Simulation summary

monoclinic hafnium(IV) oxide, Ta_{Hf}-Zr_{Hf}, charge 0, spin 1/2, about C1 symmetry, nucleus: Ta with 7 O at 2.01 to 2.23 Å, part of the defect and with the most spin; hybrid DFT (HSE06) (remark: transition-metal guests' couplings missed their lab check; the orbital term is left out, and may be large; the isotropic part lacks core polarization; in a test radical the isotropic part was over 25% off the all-electron value); dipolar hyperfine coupling constant of ¹⁸¹Ta (T in A∥ = a_iso + 2T) 82.5 MHz